- TiReMoS$_{3}$Se$_{3}$ (Cm, no. 8): r²SCAN+rVV10 (remark: doubtful: it includes the strain energy of another functional's geometry) energy of mixing ΔE$_{mix}$ (reference states: TiMo$_{2}$S$_{3}$Se$_{3}$ and TiRe$_{2}$S$_{3}$Se$_{3}$, both in space group Cm) -29.75 meV atom⁻¹